Calculated properties

When the surface reaction MoO2F_ads → MoO2_ads + F_ads on single-crystal Mo(111) is calculated with rev-vdW-DF2 (remark: the saddle has no imaginary mode on a rigid slab), the Mo-F distance in the transition state (breaking bond) is 3.32 Å, the net Bader charge on the adsorbate in the transition state is -2.08 e and the zero-point correction to the forward barrier is -0.02 eV.
When a Ga atom (bonded to 4 O; 3.90 Å from the defect) at an O vacancy (charge +2; the missing O was bonded to 1 In and 2 Zn; nearest metals In at 2.2 Å, Zn at 2.4 Å, Zn at 2.5 Å, Ga at 2.7 Å and Ga at 2.8 Å) in InGaZnO4 in the amorphous state is calculated with HSE06 on r2SCAN geometries (remark: such values missed their lab check; a learned potential made the glass; the sign means little, as η is near 1), the quadrupole coupling C_Q of ⁷¹Ga is 10.8 MHz.
We ran PBE0-D3(BJ)//ωB97X-D3(BJ) on the gas-phase dissociative electron attachment e⁻ + RhCp(C2H4)(CO) → RhCp(C2H4)⁻ + CO (remark: not checked against measurements) and found that its thermochemical threshold energy at 0 K is 1.23 eV.
When the CH2CO/Ir(111) adsorption system is calculated with r2SCAN+rVV10//rev-vdW-DF2 (remark: the same calculation in rev-vdW-DF2 missed its lab check), the adsorption energy (negative if bound) is -2.18 eV and the formation energy (against CH4(g), H2O(g) and H2(g)) is 2.11 eV.
When an adlayer of Cp on Si-terminated HfSi(210) (axes b < c < a) (2.14 nm² of surface per periodic cell) is calculated with rev-vdW-DF2, the work function (3.3 per nm²) is 3.96 eV, the mean Bader charge per adsorbate (3.3 per nm²) is -0.57 e, the work function (3.7 per nm²) is 3.96 eV and the mean Bader charge per adsorbate (3.7 per nm²) is -0.57 e.
We ran r2SCAN+rVV10 on the reaction C4H4N* + H2O → pyrrole + OH* at a full inhibitor layer of pyrrole (bound by pyrrole + OH* → C4H4N* + H2O; 3.3 per nm²) on a-HfO2 (6.7 OH/nm²) (cell footprint 1.19 nm²) (remark: one patch of a glass that a learned potential made) and found that its H-N distance at the transition state (a bond that the reaction forms) is 1.41 Å, its O-Hf distance at the transition state (a bond that the reaction forms) is 2.16 Å, its O-H distance at the transition state (a bond that the reaction breaks) is 1.11 Å, its N-Hf distance at the transition state (a bond that the reaction breaks) is 2.57 Å, its lower bound on the transition state's imaginary frequency is 546 cm-1 and its zero-point correction to the transition-state energy (relative to the separated reactants) is 0.02 eV.
We ran r2SCAN+rVV10 on one Al atom on free-standing graphene with a divacancy (where it lands) (remark: the spin state depends on the k-mesh) and found that its Hirshfeld moment of Al is 0.00 μB and its net spin moment is 0 μB.
When the reaction Al(N(CH3)2)(CH3)2* → Al(CH3)2* + N(CH3)2* on Al-terminated Al3Ti(110) is calculated with harmonic transition-state theory on RPBE//rev-vdW-DF2 (remark: only an estimate, as no saddle converged; further bonds break past the saddle), the log10 of the forward rate constant in s⁻¹ (200 °C) is 7.2, the log10 of the forward rate constant in s⁻¹ (300 °C) is 8.3, the log10 of the forward rate constant in s⁻¹ (400 °C) is 9.1, the log10 of the backward rate constant in s⁻¹ (300 °C, per site at unit coverages) is 5.8 and the log10 of the reaction probability per collision from the gas (300 °C) is -7.7.
When an interstitial Ti atom in diamond cubic Si (Fd-3m) (charge +2, spin 1, about C3v symmetry, nucleus: Si with 4 Si at 2.34 to 2.47 Å and 1 Ti at 2.48 Å, 2.48 Å from the atom with the most spin, mean of 3 alike) is calculated with HSE06 hybrid DFT (remark: the isotropic part lacks core polarization), the principal ²⁹Si hyperfine value (smallest in size) is 15.5 MHz, the principal ²⁹Si hyperfine value (middle in size) is 17.9 MHz and the principal ²⁹Si hyperfine value (largest in size) is 18.3 MHz.
We ran r2SCAN meta-GGA on an O atom (bonded to 1 Ga and 2 Zn; 2.64 Å from the defect) at interstitial H (charge +1; as a hydroxyl; nearest metals Zn at 2.5 Å, Zn at 2.5 Å, In at 2.5 Å, Ga at 2.8 Å and Ga at 2.8 Å) in amorphous In-Ga-Zn-O (In:Ga:Zn = 4:2:3) (remark: such values missed their lab check; a learned potential made the glass) and found that its quadrupole coupling C_Q of ¹⁷O is 4.06 MHz and its field-gradient asymmetry η is 0.52.
We ran PBEsol with spin–orbit coupling + Boltzmann transport on fcc Ir(100) with a thin melt-quenched Ru overlayer (27 atoms/nm² layer, averaged over 2 samples, 118 Å² surface cell) (remark: the same calculation in r2SCAN missed its lab check; a learned potential made the layer; so thin a layer can crystallize, which makes the result depend on the cell) and found that its diffuseness 1 - p of electron scattering (share of drift momentum lost, 0 if specular) is 0.440 and its added resistivity times thickness per surface of a thick film is 3.39 μΩ cm nm.
We ran a collision-limit estimate on ωB97M(2)//PBE0-D3(BJ) with Lindemann falloff on the gas-phase reaction CH3C(CH2)NC(CH3)NC(CH3)CH3 → CH3C(CH2)NCNC(CH3)CH3 + CH3 (remark: not checked against measurements) and found that its log10 of an upper bound on the rate constant in s⁻¹ (300 °C, in 100 Pa of N2) is -12.9.